Computed values

Within LAK on r²SCAN geometries, an O atom (bonded to 2 Ga; to 3 Ga without the defect; 3.74 Å from the defect) at interstitial H (charge -1; as a hydroxyl; nearest metals Ga at 2.4 Å, Ga at 2.4 Å, Ga at 2.8 Å, Ga at 3.0 Å and Ga at 3.3 Å) in non-crystalline Ga2O3 (remark: such values missed their lab check; a learned potential made the glass; metals trap two of the electrons, and in HSE06 such forms are almost never as stable as charge +1; includes a lasting rearrangement of the glass) is found to have a ¹⁷O quadrupolar coupling constant C_Q of 4.67 MHz.

Within r²SCAN, an O atom (bonded to 1 In and 3 Zn; 2.58 Å from the defect) at an O vacancy holding one H (charge -1; as H on metal; the missing O was bonded to 1 Ga and 2 Zn; nearest metals Ga at 1.6 Å, Zn at 2.4 Å, Zn at 2.8 Å, Zn at 3.3 Å and Ga at 3.3 Å) in amorphous InGaZnO4 of low density (5.53 g/cm³) (remark: such values missed their lab check; a learned potential made the glass; metals trap two of the electrons, and in HSE06 such forms are almost never as stable as charge +1; the sign means little, as η is near 1) is found to have a ¹⁷O quadrupolar coupling constant C_Q of -3.75 MHz and an EFG asymmetry parameter η of 0.97.

An O atom (of a hydroxyl; neighbours In at 2.10 Å (which has 6 O), In at 2.17 Å (5 O); H at 0.966 Å; 0.97 Å from the defect) at interstitial H (charge -1; as a hydroxyl; nearest metals In at 2.4 Å, In at 2.5 Å, In at 2.6 Å, Ga at 2.8 Å and In at 3.1 Å) in amorphous In-Ga oxide (In:Ga = 2:1) was studied in r²SCAN (remark: such values missed their lab check; a learned potential made the glass; the structure isn't a minimum in HSE06; it may ionize in a larger cell; metals trap two of the electrons, and in HSE06 such forms are almost never as stable as charge +1), where its ¹⁷O quadrupolar coupling constant C_Q equals -6.31 MHz and its EFG asymmetry parameter η equals 0.59.

An O atom (bonded to 1 In, 1 Ga and 2 Zn; 3.06 Å from the defect) at interstitial H (charge -1; as H on metal; nearest metals In at 1.8 Å, In at 2.0 Å, In at 2.9 Å, Zn at 3.0 Å and Zn at 3.0 Å) in amorphous indium gallium zinc oxide with an atomic ratio of In:Ga:Zn = 1:1:2 was studied in r²SCAN (remark: such values missed their lab check; a learned potential made the glass; usually not the lowest form at this charge; includes a lasting rearrangement of the glass), where its ¹⁷O quadrupolar coupling constant C_Q equals -2.06 MHz and its EFG asymmetry parameter η equals 0.75.

Within LAK on r²SCAN geometries, an O atom (bonded to 1 In and 2 Zn; 2.55 Å from the defect) at an O vacancy holding one H (charge -1; as H on metal; the missing O was bonded to 4 In; nearest metals In at 1.7 Å, In at 2.2 Å, In at 2.3 Å, In at 2.6 Å and In at 3.7 Å) in amorphous indium gallium zinc oxide with an atomic ratio of In:Ga:Zn = 5:1:6 (remark: such values missed their lab check; a learned potential made the glass; it may ionize in a larger cell; metals trap two of the electrons, and in HSE06 such forms are almost never as stable as charge +1) is found to have a ¹⁷O quadrupolar coupling constant C_Q of -4.91 MHz.

Within HSE06 on r²SCAN geometries, an O atom (bonded to 1 In, 1 Ga and 1 Zn; 3.87 Å from the defect) at interstitial H (charge +1; as a hydroxyl; nearest metals Zn at 2.4 Å, Zn at 2.4 Å, In at 2.7 Å, In at 3.4 Å and Ga at 3.5 Å) in amorphous In-Ga-Zn oxide (In:Ga:Zn = 2:2:1) (remark: such values missed their lab check; a learned potential made the glass) is found to have a ¹⁷O quadrupolar coupling constant C_Q of 6.02 MHz.

An O atom (bonded to 2 Ga and 2 Zn; to 2 Ga and 1 Zn without the defect; 2.93 Å from the defect) at an O vacancy (charge 0; the missing O was bonded to 1 In, 1 Ga and 1 Zn; nearest metals Ga at 1.4 Å, Zn at 1.5 Å, In at 2.8 Å, Ga at 3.3 Å and Zn at 3.5 Å) in amorphous indium gallium zinc oxide with an atomic ratio of In:Ga:Zn = 1:1:4 was studied in HSE06 on r²SCAN geometries (remark: such values missed their lab check; a learned potential made the glass), where its ¹⁷O quadrupolar coupling constant C_Q equals 3.40 MHz.

An O atom (bonded to 1 Ga and 3 Zn at 1.90 to 2.09 Å) in amorphous indium gallium zinc oxide with an atomic ratio of In:Ga:Zn = 4:2:3 (defect-free, quenched sample 6) was studied in r²SCAN with semicore states (remark: such values missed their lab check; a learned potential made the glass; the sign means little, as η is near 1), where its ¹⁷O quadrupolar coupling constant C_Q equals -2.20 MHz.

Within HSE06 on r²SCAN geometries, an O atom (neighbours In at 2.15 Å (which has 5 O), In at 2.19 Å (5 O), In at 2.23 Å (5 O), In at 2.62 Å (5 O); 1.94 Å from the defect) at an O vacancy (charge 0; the missing O was bonded to 4 In; nearest metals In at 2.0 Å, In at 2.1 Å, In at 2.3 Å, In at 2.4 Å and In at 3.5 Å) in amorphous In-Zn oxide (In:Zn = 5:1) (remark: such values missed their lab check; a learned potential made the glass; it may ionize in a larger cell) is found to have a ¹⁷O quadrupolar coupling constant C_Q of -4.40 MHz and an EFG asymmetry parameter η of 0.80.

An O atom (bonded to 1 In and 2 Ga at 1.90 to 2.17 Å) in amorphous In-Ga-Zn oxide (In:Ga:Zn = 1:2:1) (defect-free, quenched sample 1) was studied in r²SCAN (remark: such values missed their lab check; a learned potential made the glass), where its ¹⁷O quadrupolar coupling constant C_Q equals 5.00 MHz and its EFG asymmetry parameter η equals 0.20.

An O atom (bonded to 4 Zn; 2.81 Å from the defect) at interstitial H (charge -1; as H on metal; nearest metals Zn at 1.6 Å, Zn at 1.8 Å, Zn at 2.3 Å, Zn at 3.1 Å and In at 3.3 Å) in amorphous oxide of In and Zn in the atomic ratio 1:2 was studied in LAK on r²SCAN geometries (remark: such values missed their lab check; a learned potential made the glass; usually not the lowest form at this charge; includes a lasting rearrangement of the glass), where its ¹⁷O quadrupolar coupling constant C_Q equals 1.85 MHz.

An O atom (bonded to 2 In, 1 Ga and 1 Zn; 3.42 Å from the defect) at an O vacancy holding one H (charge +1; as H on metal; the missing O was bonded to 1 In and 3 Zn; nearest metals Zn at 2.0 Å, Zn at 2.1 Å, Zn at 2.4 Å, In at 2.5 Å and In at 3.0 Å) in amorphous indium gallium zinc oxide with an atomic ratio of In:Ga:Zn = 3:1:1 was studied in LAK on r²SCAN geometries (remark: such values missed their lab check; a learned potential made the glass), where its ¹⁷O quadrupolar coupling constant C_Q equals 2.28 MHz.

An O atom (bonded to 2 In and 2 Ga; 2.61 Å from the defect) at an O vacancy (charge 0; the missing O was bonded to 1 In and 3 Ga; nearest metals In at 1.8 Å, Ga at 1.9 Å, Ga at 2.3 Å, Ga at 2.3 Å and Ga at 3.2 Å) in amorphous oxide of In and Ga in the atomic ratio 1:2 was studied in HSE06 on r²SCAN geometries (remark: such values missed their lab check; a learned potential made the glass), where its ¹⁷O quadrupolar coupling constant C_Q equals 2.32 MHz.

Within r²SCAN, an O atom (bonded to 4 Zn; 3.84 Å from the defect) at an O vacancy (charge +2; the missing O was bonded to 4 Zn; nearest metals Zn at 2.3 Å, Zn at 2.7 Å, Zn at 2.8 Å, Zn at 3.4 Å and Zn at 3.7 Å) in amorphous Ga-Zn oxide (Ga:Zn = 1:5) (remark: such values missed their lab check; a learned potential made the glass) is found to have a ¹⁷O quadrupolar coupling constant C_Q of -3.01 MHz and an EFG asymmetry parameter η of 0.37.

Within LAK on r²SCAN geometries, an O atom (bonded to 3 Ga; 2.79 Å from the defect) at an O vacancy holding one H (charge +1; as H on metal; the missing O was bonded to 1 In and 2 Ga; nearest metals Ga at 1.8 Å, In at 2.0 Å, Ga at 2.7 Å, Ga at 3.0 Å and In at 3.2 Å) in amorphous oxide of In and Ga in the atomic ratio 1:1 (remark: such values missed their lab check; a learned potential made the glass) is found to have a ¹⁷O quadrupolar coupling constant C_Q of 5.69 MHz.

Within HSE06 on r²SCAN geometries, an O atom (of a hydroxyl; neighbours In at 2.14 Å (which has 5 O), In at 2.20 Å (6 O), In at 2.60 Å (5 O); H at 1.000 Å; 1.0 Å from the defect) at an O vacancy holding two H (charge +2; as one H on metal and a hydroxyl; the missing O was bonded to 3 In and 1 Zn; nearest metals In at 2.1 Å, In at 2.1 Å, In at 2.6 Å, Zn at 2.7 Å and In at 3.6 Å) in amorphous In-Ga-Zn oxide (In:Ga:Zn = 5:1:3) (remark: such values missed their lab check; a learned potential made the glass; includes a lasting rearrangement of the glass) is found to have a ¹⁷O quadrupolar coupling constant C_Q of -4.67 MHz and an EFG asymmetry parameter η of 0.54.

Within HSE06 on r²SCAN geometries, an O atom (bonded to 1 In and 2 Ga; 3.86 Å from the defect) at interstitial H (charge +1; as a hydroxyl; nearest metals Ga at 2.3 Å, Zn at 2.4 Å, Zn at 2.7 Å, Zn at 2.7 Å and Ga at 3.2 Å) in amorphous In-Ga-Zn oxide (In:Ga:Zn = 1:3:2) (remark: such values missed their lab check; a learned potential made the glass) is found to have a ¹⁷O quadrupolar coupling constant C_Q of -2.80 MHz.

An O atom (bonded to 2 In and 2 Ga; 3.64 Å from the defect) at an O vacancy (charge 0; the missing O was bonded to 3 Ga; nearest metals Ga at 1.5 Å, Ga at 1.6 Å, Ga at 2.3 Å, In at 3.1 Å and Ga at 3.4 Å) in amorphous oxide of In and Ga in the atomic ratio 1:5 was studied in HSE06 on r²SCAN geometries (remark: such values missed their lab check; a learned potential made the glass; the sign means little, as η is near 1), where its ¹⁷O quadrupolar coupling constant C_Q equals -2.08 MHz.

Within HSE06 on r²SCAN geometries, an O atom (bonded to 3 In and 1 Zn; 3.92 Å from the defect) at an O vacancy holding one H (charge -1; as H on metal; the missing O was bonded to 3 In; nearest metals In at 2.0 Å, In at 2.0 Å, In at 2.2 Å, In at 3.3 Å and In at 3.8 Å) in amorphous In-Zn oxide (In:Zn = 2:1) (remark: such values missed their lab check; a learned potential made the glass; the structure isn't a minimum in HSE06; it may ionize in a larger cell; metals trap two of the electrons, and in HSE06 such forms are almost never as stable as charge +1; includes a lasting rearrangement of the glass) is found to have a ¹⁷O quadrupolar coupling constant C_Q of -3.43 MHz.

Within r²SCAN, an O atom (bonded to 1 In and 3 Zn; 3.50 Å from the defect) at an O vacancy holding two H (charge 0; as two H on metals; the missing O was bonded to 2 In and 2 Zn; nearest metals In at 2.2 Å, In at 2.2 Å, Zn at 2.6 Å, Zn at 3.1 Å and In at 3.7 Å) in amorphous indium gallium zinc oxide with an atomic ratio of In:Ga:Zn = 2:1:2 (remark: such values missed their lab check; a learned potential made the glass) is found to have a ¹⁷O quadrupolar coupling constant C_Q of 2.39 MHz and an EFG asymmetry parameter η of 0.80.

An O atom (bonded to 1 In and 2 Zn; to 1 In, 1 Ga and 2 Zn without the defect; 3.82 Å from the defect) at an O vacancy holding one H (charge -1; as H on metal; the missing O was bonded to 1 In, 1 Ga and 2 Zn; nearest metals In at 1.9 Å, Ga at 1.9 Å, Zn at 2.4 Å, Zn at 2.4 Å and Zn at 3.4 Å) in amorphous indium gallium zinc oxide with an atomic ratio of In:Ga:Zn = 2:1:3 was studied in HSE06 on r²SCAN geometries (remark: such values missed their lab check; a learned potential made the glass; it may ionize in a larger cell; metals trap two of the electrons, and in HSE06 such forms are almost never as stable as charge +1), where its ¹⁷O quadrupolar coupling constant C_Q equals 2.70 MHz.

Within LAK on r²SCAN geometries, an O atom (bonded to 3 In and 1 Zn; 3.13 Å from the defect) at an O vacancy holding one H (charge +1; as H on metal; the missing O was bonded to 2 In and 2 Zn; nearest metals Zn at 2.0 Å, In at 2.2 Å, In at 2.2 Å, Zn at 2.5 Å and Zn at 3.5 Å) in amorphous indium gallium zinc oxide with an atomic ratio of In:Ga:Zn = 2:1:1 (remark: such values missed their lab check; a learned potential made the glass) is found to have a ¹⁷O quadrupolar coupling constant C_Q of 1.36 MHz.